Computed values

We ran rev-vdW-DF2//r2SCAN+rVV10 on bis(dimethylamino)dimethylsilane adsorbed on bare TiN(100) surface (1.16 nm² cell) (remark: not checked against measurements) and found that its adsorption energy of the intact molecule, negative when bound is -1.17 eV.
We ran DD-RSH-CAM on a Ti-for-Zn substitution in ZnO (remark: less sure for a partly filled d or f shell; the host's gap may be too wide; this method missed its lab check) and found that its (2+/+) double donor level above the valence band is 3.56 eV and its (2+/+) double donor level below the conduction band is 0.38 eV.